{"compound": "tetragonal Ag6MgGe", "space_group": "P4/mmm", "method": "DFT (r2SCAN)", "Ge quadrupolar coupling magnitude [MHz]": 8.82, "max. NQR freq. (Ge) [MHz]": 1.47}
{"compound": "tetragonal WZn2MgN4", "space_group": "I-42m", "method": "r2SCAN + spin-orbit coupling", "SOC-induced valence-band spin splitting [meV]": 0.00, "conduction-band spin splitting Δc [meV]": 0.00}
{"compound": "La2NiPt3In2", "space_group": "P3m1", "method": "DFT (r2SCAN)", "bandwidth of hyperbolic dispersion [eV]": 0.00, "average imaginary part of the interband relative permittivity (800–2500 nm)": 32}
{"compound": "rhombohedral Al3IrLa2", "space_group": "R-3m", "method": "DFT (r2SCAN)", "bandwidth of hyperbolic dispersion [eV]": 0.00, "average imaginary part of the interband relative permittivity (800–2500 nm)": 53}
{"compound": "cubic In2Ca6N", "space_group": "Fm-3m", "method": "DFT (r2SCAN)", "remark": "elastically unstable", "density [g cm⁻³]": 3.18}
{"compound": "Sr2Cu3O5", "space_group": "Immm", "method": "DFT (r2SCAN)", "mean Sr Bader volume [Å3]": 15.4, "mean Cu Bader volume [Å3]": 10.6, "mean O Bader volume [Å3]": 12.2}
{"compound": "orthorhombic CaBaSi", "space_group": "Pnma", "method": "DFT (r2SCAN)", "shear elastic modulus [GPa]": 20.3, "tensile modulus [GPa]": 50.6, "Poisson ratio": 0.25, "density [g cm⁻³]": 3.44, "hydrostatic bulk modulus [GPa]": 33.2, "universal elastic anisotropy (AU)": 0.38}
{"compound": "monoclinic PuInSr2O6", "space_group": "P21/c", "method": "DFT (r2SCAN)", "atomic volume [Å^3/atom]": 15}
{"compound": "orthorhombic Sn2LiBr6", "space_group": "Pnnm", "system": "119Sn Mössbauer spectroscopy", "method": "r2SCAN+rVV10", "Sn isomer shift relative to CaSnO3 or SnO2 [mm/s]": 3.49, "ΔEQ(Sn) [mm/s]": 0.19, "tin electric field gradient (Vzz) [×10²¹ V/m²]": -2.01, "asymmetry parameter of the electric field gradient at Sn": 0.88}
{"compound": "orthorhombic MoTaB4", "space_group": "Immm", "method": "DFT (r2SCAN)", "shear elastic modulus [GPa]": 184, "tensile modulus [GPa]": 463, "Poisson ratio": 0.26, "density [g cm⁻³]": 9.93, "hydrostatic bulk modulus [GPa]": 314, "universal elastic anisotropy (AU)": 0.57}
{"compound": "monoclinic TiTl4S4", "space_group": "P21/c", "method": "r2SCAN+rVV10", "band center ε_3p − E_VBM of occupied S states [eV]": -1.62}
{"compound": "tetragonal AuPd2", "space_group": "I4/mmm", "method": "DFT (r2SCAN)", "C11 [GPa]": 253, "C12 [GPa]": 114, "C13 [GPa]": 161, "C33 [GPa]": 197, "C44 [GPa]": 67.3, "C66 [GPa]": 12.2}
{"compound": "rhombohedral Bi2RaLi4", "space_group": "R-3m", "method": "r2SCAN+rVV10", "formation energy from the elements [eV atom⁻¹]": -0.8}
{"compound": "hexagonal Zr3BaN4", "space_group": "P63/mmc", "method": "DFT (r2SCAN)", "atomic volume [Å^3/atom]": 14}
{"compound": "Cu3TiTe4", "space_group": "P-43m", "method": "r2SCAN+rVV10", "density of states at the Fermi level [per eV per atom]": 0.86}
{"compound": "V2MoMn3B4", "space_group": "Amm2", "method": "DFT (r2SCAN)", "number of 3d electrons per vanadium atom in filled states": 3.9, "centre of gravity of the occupied V 3d states with respect to the Fermi energy [eV]": -2.49, "number of 4d electrons per molybdenum atom in filled states": 5.3, "centre of gravity of the occupied Mo 4d states with respect to the Fermi energy [eV]": -3.39, "number of 3d electrons per manganese atom in filled states": 5.7, "centre of gravity of the occupied Mn 3d states with respect to the Fermi energy [eV]": -2.45}
{"compound": "Rb4ScU3S8", "space_group": "R-3m", "method": "hybrid DFT (HSE06)", "calculated band gap [eV]": 0.2}
{"compound": "tetragonal SnMnAu2", "space_group": "P4/mmm", "method": "DFT (r2SCAN)", "bulk modulus B0 [GPa]": 101}
{"compound": "orthorhombic SnAg3", "space_group": "Imm2", "method": "DFT (r2SCAN)", "ε′(633 nm)": -21, "imaginary permittivity ε″ at 633 nm": 20}
{"compound": "monoclinic Sc2YNa3S6", "space_group": "C2/m", "method": "DFT (r2SCAN)", "atomic volume [Å^3/atom]": 21}
{"compound": "La(SeH)2Cl", "space_group": "P21/m", "method": "DFT (r2SCAN)", "hole effective mass along the b axis [m_0]": 0.49, "effective mass of holes at 16° to the ab-plane normal [m_0]": 1.1, "mh* (16° from a) [m_0]": 2.7}
{"compound": "rhombohedral Rh3MnNa3S8", "space_group": "R-3m", "method": "DFT (r2SCAN)", "energy above the hull (EAH) [meV atom⁻¹]": 13, "cohesive energy per atom [eV atom⁻¹]": 4.00, "density [g cm⁻³]": 4.08}
{"compound": "monoclinic RbSbC2O6", "space_group": "C2/c", "method": "DFT (r2SCAN)", "minimum carbon–oxygen bond distance d_min [Å]": 1.23, "minimum antimony–oxygen bond distance d_min [Å]": 2.13, "minimum rubidium–oxygen bond distance d_min [Å]": 2.89}
{"compound": "SrC2-I", "method": "r2SCAN + spin-orbit coupling", "SOC-induced valence-band spin splitting [meV]": 0.00, "valence-band linear Rashba/Dresselhaus spin-splitting coefficient [eV Å]": 0.00, "conduction-band spin splitting Δc [meV]": 0.00, "SOC-induced spin-splitting parameter α (conduction band) [eV Å]": 0.00}
{"compound": "rhombohedral Tb3CeNa4S8", "space_group": "R-3m", "method": "DFT (r2SCAN)", "local magnetic moment on Ce excluding the Tb 4f moments [Bohr magnetons]": 0.99}
{"compound": "triclinic LaNbO6Te", "space_group": "P-1", "method": "DFT (r2SCAN)", "C11 [GPa]": 145, "C12 [GPa]": 61.0, "C13 [GPa]": 55.1, "C22 [GPa]": 253, "C23 [GPa]": 56.8, "C33 [GPa]": 130}
{"compound": "triclinic Li2AgC2O6", "space_group": "P-1", "method": "DFT (r2SCAN)", "magnetization M [μB per atom]": 0.0}
{"compound": "EuSc3(BO3)4", "space_group": "C2/c", "method": "DFT (r2SCAN)", "remark": "elastically unstable", "density [g cm⁻³]": 3.98}
{"compound": "tetragonal Sn4AgCu3La2", "space_group": "P-4m2", "method": "DFT (r2SCAN)", "N(EF) with SOC [per eV per atom]": 0.35}
{"compound": "cubic HoKRb2F6", "space_group": "Fm-3m", "method": "r2SCAN shifted to the HSE06 gap", "remark": "4f levels left out", "n∞": 1.41, "clamped-ion dielectric permittivity ε(∞)": 1.99, "index of refraction at 589 nm": 1.42, "V-number": 97, "photon energy hν at the 1 per micron onset of direct absorption [eV]": 8.29, "calculated absorption edge offset above Eg [eV]": 0.04}
{"compound": "monoclinic MnHP2O7", "space_group": "P21/c", "method": "r2SCAN+U", "conduction-band density-of-states effective mass [m_0]": 23, "Nc at 300 K [per cm³]": 2.7e+21, "ΔE to next CB (same spin) [eV]": 0.00, "effective mass of holes [m_0]": 34, "density of states effective mass of holes [m_0]": 15, "300 K effective density of valence-band states NV [per cm³]": 1.4e+21}
{"compound": "trigonal Fr3HI2", "space_group": "P-3m1", "method": "DFT (r2SCAN)", "non-SOC r2SCAN band gap [eV]": 3.11}